Simulation summary

| crystal | space group | functional | bulk modulus [GPa] |
|---|---|---|---|
| cubic GdAuZn2 intermetallic | Fm-3m, cubic | r²SCAN | 97 |
| tetragonal OsAl3 intermetallic | P42/mnm, tetragonal | r2SCAN+rVV10 | 136 |
| cubic LiCu7 intermetallic | Fm-3m, cubic | r²SCAN | 136 |
| tetragonal AgSrTeF | P4/nmm, tetragonal | r²SCAN | 52 |